derived from HSE06, and from the study of self-trapping (r2SCAN+rVV10, with the carrier's self-interaction removed) run on GaSr₂S₃ (space group C2/m, monoclinic) finished: theoretical band-gap energy reduced by the depth of the small hole polaron level = 1.45 eV
derived from HSE06, and from the study of self-trapping (r2SCAN, with the carrier's self-interaction removed) run on Li3VO4 (space group Pmn21) finished: theoretical band-gap energy reduced by the depth of the small hole polaron level = 3.98 eV
derived from HSE06, and from the study of self-trapping (r2SCAN, with the carrier's self-interaction removed) run on Nb₂InKB₄O₁₂ (space group Pc, monoclinic) finished: theoretical band-gap energy reduced by the depth of the small hole polaron level = 1.29 eV
derived from HSE06, and from the study of self-trapping (r2SCAN+rVV10, with the carrier's self-interaction removed) run on SiTeO4 (space group P21/m) finished: theoretical band-gap energy reduced by the depth of the small hole polaron level = 3.04 eV